CF₂ adsorbed on germanium (100)-(2×1) terminated with one H per dimer atom, molecularly adsorbed at 0.78 per nm² / HSE06-D3//r2SCAN+rVV10 (remark: not checked against measurements; at best metastable, as a reacted form is lower in r2SCAN+rVV10) / energy of adsorption, negative when adsorption is favorable -0.13 eV
gas-phase dissociation AlH(tBu) → Al(tBu) + H / PBE0-D3(BJ)//ωB97X-D3(BJ) (remark: not checked against measurements) / BDE(0 K) 2.03 eV
clean Mo(110) surface, one impact of a neutral 15 eV Ar atom, perpendicular incidence, nominal impact point 0.1 Å from the topmost Mo, incidence axis 0.10 Å from Mo in the top layer and 1.47 Å from Mo 2.1 Å below that layer, Ts = 0 K, depth zero at the host's topmost atom and increasing into the bulk / r2SCAN molecular dynamics (remark: one trajectory, not a mean) / Ek(projectile) at t = 69.6 fs 4.38 eV / Ek(projectile) at t = 83.6 fs 4.46 eV
gas-phase reaction WF6 + SiH(OSiH3)3 → W(Si(OSiH3)3)F5 + HF, second reactant: a molecular model of a hydride; surface modeled: silica / PW6B95-D3(BJ)//ωB97X-D3(BJ) (remark: not checked against measurements) / activation enthalpy at 298 K relative to the separated reactants on the singlet surface 200.3 kJ mol⁻¹
α-quartz SiO2(0001) with 9.7 F per nm², etch step (*O)SiF3 + FNO(g) → *ONO + SiF4(g) (FNO breaking the last Si-O back bond; once the site has reacted with 1 HF), 1.44 nm² cell / rev-vdW-DF2//r2SCAN+rVV10 (remark: r2SCAN+rVV10 missed its lab check on barriers; a lower path may exist) / barrier height ΔE‡ above the adsorbed pre-reaction complex 1.10 eV / transition state energy ETS referenced to the free reactants 0.91 eV / reverse barrier height measured from the adsorbed product state 1.26 eV / overall Ea (max. rise from any state to a later one, incl. desorption) 1.10 eV
bare Ru(0001), C atom (in C8H20N2Si; bonded to 3 H and C; C-C 1.53 Å; one of 3 alike) of reacted SiH2(NHtBu)2 (split into C8H21N2Si (on Ru) and H (on Ru)), coverage 0.63 per nm² / r2SCAN on r2SCAN+rVV10 geometries (remark: other products may be lower; a charge-transfer final state, so the main line may lie higher) / Q_Bader of C (final state, incl. core-hole charge) -1.12 e / Bader electrons gained by the adsorbate upon core-hole creation (overestimates the charge transfer) 0.45
4H-silicon carbide in P6₃mc, Ge dopant on a C site, polytype 4H, C h-site, defect charge +2, spin 2S = 2, no carrier-phonon scattering, N_def = 1×10²⁰ cm⁻³ / PBEsol (partly with r2SCAN force constants) + T-matrix and Boltzmann transport (remark: the same calculation in r2SCAN missed its lab check on dopants that give free carriers; the defect's scattering is probably a little low; leaves out scattering by the defect's spin or reorientation; rough, as its electronic state depends on the k-points; the force constants are rough; sensitive to a small gap between the defect's levels) / mean inverse phonon lifetime at 2 THz from defect-induced force-constant changes alone 17 ns⁻¹ / mean inverse phonon lifetime at 3 THz from defect-induced force-constant changes alone 300 ns⁻¹ / mean inverse phonon lifetime at 4 THz from defect-induced force-constant changes alone 250 ns⁻¹ / mean inverse phonon lifetime at 6 THz from defect-induced force-constant changes alone 190 ns⁻¹ / mean inverse phonon lifetime at 8 THz from defect-induced force-constant changes alone 230 ns⁻¹ / mean inverse phonon lifetime at 12 THz from defect-induced force-constant changes alone 130 ns⁻¹
gas-phase dissociative ionization e⁻ + PH2(iPr) → PH2 + iPr⁺ + 2 e⁻ / B2GP-PLYP-D3(BJ)//ωB97X-D3(BJ) (remark: not checked against measurements) / reaction threshold energy from thermochemistry at 0 K 10.08 eV
IGZO (InGaZnO₄) in P2/m, vacancy–Sn defect pair (V_In–Sn_In), Ga and Zn ordered in rows, charge -1, spin 1/2, on the In site with 6 O at a mean 2.19 Å and the In site with 6 O at a mean 2.19 Å, about C1 symmetry, nucleus: In with 6 O at 2.14 to 2.22 Å, 5.07 Å from the atom with the most spin / HSE06 hybrid DFT (remark: the isotropic part lacks core polarization) / ¹¹⁵In isotropic hyperfine constant -5.34 MHz / b(¹¹⁵In) (A∥ = a + 2b) 0.25 MHz
first transition state in the aqueous cleavage of the Si-N bond of Si(NHSiH3)2(OH)-NHSiH3 (a cluster model of silicon nitride) by HF2⁻ with NH4⁺, 3 further explicit waters, etchant at 1 mol/L, its parts already together, associative path; at this point: Si-F forms / ωB97M-V/SMD//B3LYP-D4 / Wiberg bond order between the central Si and the leaving N 0.55 / intrinsic atomic orbital partial charge on the central silicon atom 1.78 e / leaving N atom charge (IAO) -0.97 e / WBI of the forming Si–F bond 0.20
ordered In₀.₇₅Al₀.₂₅As in P4̄3m, C in an interstitial position, ordered phase of the alloy / r2SCAN+rVV10 / Q_Bader(C), q = +2 -1.38 e / Q_Bader(C), q = +1 -1.45 e / Q_Bader(C), q = 0 -1.45 e
the reaction COH* → CO* + H* on Mo/N-terminated β-Mo2N(001) / rev-vdW-DF2 (remark: this method missed its lab check) / ETS − EIS, with the adsorbed reactant as initial state 0.94 eV
dangling bond on oxygen bridging two aluminum atoms, with hydrogen introduced, near the interface of an amorphous Al₂O₃ film on a single layer of MoS₂, d_int = 1.2 Å (in a-Al₂O₃, from interface #1) / r2SCAN+rVV10 (remark: one site in one model; this method missed its lab check) / relaxed O-H bond length, charge 0 1.020 Å / harmonic O-H stretch wavenumber, charge state 0 2703 1/cm / O-D stretch frequency in the harmonic approximation, charge state 0 1968 1/cm / anharmonic O-D stretch wavenumber at charge state 0 1694 1/cm
isolated slab with 6 metal-atom layers built from bulk P21/c HfO₂ in the (010) orientation, after adsorption of 1 HF per 26 Å² on each of the two surfaces / one-shot HSE06 on r2SCAN+rVV10 orbitals and geometries (remark: not checked against measurements) / γ_surf (mean of both faces, relative to the crystal and free HF at 0 K) 0.3 J m-2 / formation energy relative to monoclinic P21/c bulk and gas-phase HF at 0 K 94.8 meV per cation / binding energy per adsorbed HF relative to the pristine film (negative for favorable binding) -1.787 eV
gas-phase dissociation InMe2(acac)⁻ → InMe2⁻ + acac, acac: acetylacetonato / ωB97M-V//ωB97X-D3(BJ) (remark: not checked against measurements) / 0 K dissociation energy 3.07 eV
reaction AlH3(N(CH3)3)* → AlH3* + N(CH3)3* on Al-terminated θ-CuAl2(001) / harmonic transition-state theory on optB88-vdW//rev-vdW-DF2 (remark: the same calculation in rev-vdW-DF2 missed its lab check on barriers) / log₁₀ of the forward rate constant kf (s⁻¹) at 200 °C 5.8 / log₁₀ of the forward rate constant kf (s⁻¹) at 300 °C 7.2 / log₁₀ of the forward rate constant kf (s⁻¹) at 400 °C 8.2 / log10 of the reverse reaction rate per site in s⁻¹ at unit coverages and 300 °C 8.7 / log10 of the reaction probability per incident gas molecule at 300 °C 0.0